[r²SCAN] TiNb intermetallic (space group P4/nmm), (101) slab, 11.6 Å film: mean NN distance = 2.717 Å, height difference between the highest and lowest nuclei in the film = 10.45 Å, min. internuclear distance = 2.602 Å